We ran r2SCAN+rVV10 on CdIn2GeN4 in P-42m, #111 and found that its shear elastic modulus is 61 GPa and its tensile modulus is 162 GPa.

When CaLaAlSiN4 in I-4, #82 is calculated with PBEsol, at the ground state's structure, the estimated energy of the trivalent cerium 5d state below the bottom of the conduction band is 0.62 eV.

We ran r2SCAN, with faces that a learned potential relaxed and DFT didn't on K3PO4 in P213 and found that its 5 nm particle formation energy from slabs optimized with a machine learning potential rather than DFT is -2.314 eV per atom.

We ran r2SCAN on Na3Ir4O12 in P1, #1 and found that its ρ is 6.76 g/cm³ and its crystal binding energy relative to isolated atoms is 4.53 eV per atom.

We ran HSE06 on Sn5(PO4)6 in R3, #146 and found that its calculated band gap is 5.3 eV.

We ran r2SCAN on V_O[0] in BiAlB2O6 in C2/c, #15 and found that its net magnetic moment of the vacancy supercell relative to the pristine supercell is 0.00 μB.

When Sr2AgP in R-3m, #166 is calculated with r2SCAN, the shear elastic modulus is 17 GPa and the tensile modulus is 42 GPa.

When Sn2Te2Se in R-3m, #166 is calculated with r2SCAN, the ρ is 6.15 g/cm³, the crystal binding energy relative to isolated atoms is 2.99 eV per atom and the electronic DOS g(EF) is 0.436 per eV per atom.

When MgCdAlSi2N5 in P21, #4 is calculated with r2SCAN, the r2SCAN high-frequency relative permittivity is 4.58.

We ran r2SCAN+U on CaTi3O5 in P21/m, #11 and found that its total magnetic moment per atom is 0.0 μ_B/atom.

When Zn29SiTe24S6 in P1, #1 is calculated with HSEsol, the ΔEf is -0.6 eV per atom.

When Ba5PtAuAl18 in P4/nmm, #129 is calculated with r2SCAN, the cell volume per atom is 23 Å^3/atom.

When Sr2Ga3Ge in Fmmm, #69 is calculated with r2SCAN, the shear elastic modulus is 44 GPa and the tensile modulus is 103 GPa.

We ran r2SCAN+D4 on a (201) slab of GeSiSe3 in C2/m, #12 and found that its E_surf is 0.2 J/m^2.

We ran rev-vdW-DF2 on Nb2PdSe6 in Cmc21, #36 and found that its total magnetic moment per atom is 0.0 μ_B/atom.

When Li4Ag5CuCd4In8Ga2S24 in P-4, #81 is calculated with r2SCAN, the ρ is 4.30 g/cm³, the energy relative to the most stable decomposition products is 26 meV atom⁻¹ and the crystal binding energy relative to isolated atoms is 3.39 eV per atom.